r2SCAN gives interstitial O in V2N (space group P-31m) (most stable site, O next to 6 V and 2 N) a shortest O-V interatomic distance of 2.01 angstrom, a shortest O-N interatomic distance of 2.41 angstrom and a distance from O to the nearest ideal V lattice site of 1.96 angstrom.